First-principles data

Ga4Al2As5Sb (P3m1), Te substituting for As (site 2 of 5), 1 in 15 / PBE / a-axis lattice constant 4.144 Å / c lattice constant 20.44 Å / mean dopant–neighbour distance over the 4 closest atoms 2.758 Å / volume change per atom 2.079 %
CoAgAs4 (P21/c) / PBE / density of states within about 0.4 eV of the Fermi energy 0.465 states/eV per atom
Na6BiSbO8 (P2) / HSE06 / computed E_g 2.59 eV
HgPd, (110) slab, approx. thickness 11 Å, In instead of the outermost Hg / PBE / computed E_g 0.00 eV
palladium ditelluride (PdTe₂) (Pa3̄, No. 205), point defect Br_Te, 6.25% Br-doped / vdW-DF-cx / computed energy separation between the highest filled and lowest empty states 0.000 eV
PtPdCu2 (C2/m) / PBE / a-axis lattice constant 8.743 Å / b 2.744 Å / c lattice constant 4.733 Å / crystallographic density D_x 12.75 g cm⁻³ / mean nearest-neighbour (NN) spacing 2.663 Å / lattice angle β of the conventional cell 100.6 deg
Ge₃Ti₅ (P6₃/mcm, No. 193), neutral point defect Hᵢ, Ti-rich environment, 32 atoms per supercell / PBE (remark: doubtful: it includes the strain energy of another functional's geometry) / formation energy E_f -0.48 eV
ZrTi2 (P6/mmm), neutral Ti vacancy, 36-atom cell / PBEsol / average outward displacement of the defect's nearest neighbors -0.042 Å / max. displacement of host atoms 0.077 Å
CsO₃Sb (Pm3̄m, No. 221) / LDA / polycrystalline P-wave velocity 6.065 km s⁻¹ / transverse sound velocity v_t of the polycrystalline aggregate 3.651 km s⁻¹ / Debye temperature Θ_D from the average sound velocity 503.9 K
rhodium ditelluride (RhTe₂) (Pnnm, No. 58), (100) slab, 8.1 Å thin film / revPBE / electron work function 4.36 eV
SSeW (R3m, No. 160), freestanding sheet, number of layers: 1 / PBE+D3(BJ) / energy of cleavage 0.59 J m⁻²
RuNi (R-3m), (11-20) surface, 9.1 Å film / r2SCAN / electron work function 4.51 eV